rSCAN predicts that Li8Be4Sn3Ge [P-43m] (remark: doubtful: it includes the strain energy of another functional's geometry) has a mixing enthalpy with respect to F$\bar{4}$3m Li$_2$BeSn and F$\bar{4}$3m Li$_2$BeGe of 8.301 meV/atom.